At the RPBE ΔSCF on r2SCAN+rVV10 geometries level, a surface Ru atom (bonded to 9 Ru, and to O of the adsorbate; level with the adsorbate-free surface's top heavy atom) beside intact adsorbed butanal on bare Ru(0001) (coverage 0.99 per nm²) (remark: its lab check passed, but had no case like this) shows a core-level Ru 3d5/2 binding energy (from the Fermi level, calibrated to one measured line) of 279.83 eV and a core-level Ru 3d5/2 binding-energy shift (relative to the substrate's own line) of -0.16 eV.